Calculated properties

ordered CdS0.5Se0.5 [P3m1, #156] | WC | calculated band gap Eg: 0.53 eV